DFT results

Task: estimate the DFT-PBEsol result for In2ZnZr (P4/mmm, no. 123) (remark: without LO-TO splitting).
Answer: highest zone-center phonon 210 cm⁻¹

Task: estimate the DFT-PBEsol result for AgAl (Pmmn, no. 59).
Answer: density of states within about 0.4 eV of the Fermi level 0.251 states/eV per atom, Drude plasma energy (mean over directions) 6.494 eV and resistivity times mean free path, ρλ (mean over directions) 13.19 10⁻¹⁶ Ω m²

Task: estimate the TM result for NbS (P-6m2, no. 187).
Answer: density of states within about 0.4 eV of the Fermi level 0.605 states/eV per atom

Task: estimate the SCAN result for NiZnGa (P42/mmc).
Answer: formation energy -0.30 eV per atom

Q: What does DFT (r2SCAN) give for Mg5CaP4 (P-3m1, no. 164) (+1.6% equibiaxial strain in (0001))?
A: The static dielectric constant is 18.4.

Q: What does DFT-PBEsol give for SnLaSbO6 (P312, no. 149)?
A: The formation energy is -2.19 eV per atom.

Task: estimate the DFT (LDA) result for MoTiSi4C6 (Pmm2, no. 25).
Answer: density of states within about 0.4 eV of the Fermi level 0.245 states/eV per atom

Q: What does hybrid DFT (HSE06) give for NbVO5 (P4/nmm) (at 3 GPa)?
A: The calculated smallest direct gap is 3.161 eV.

Q: What does MGGAC give for CsZn4P2As (P4/mmm)?
A: The calculated band gap is 0.97 eV.

Task: estimate the SevenNet-l3i5 (machine-learned potential) result for In3AlZn2Ti6 (I4mm, no. 107).
Answer: transverse speed of sound in a polycrystal 2.235 km/s and elastic Debye temperature 289.2 K

Q: What does DFT-PBEsol give for In2SrBaN2 (Imma, no. 74)?
A: The density of states within about 0.4 eV of the Fermi level is 0.215 states/eV per atom, the shear modulus (Hill average) is 31.52 GPa, the Young's modulus (Hill average) is 80.14 GPa, the highest zone-centre vibration of the computed cell is 574.6 cm⁻¹, the energy of mixing from SrInN and BaInN in the P4/nmm structure is 15.88 meV/atom and the Poisson's ratio (Hill average) is 0.271.

Task: estimate the TM result for Bi2PbSnO6 (R-3).
Answer: calculated band gap 1.64 eV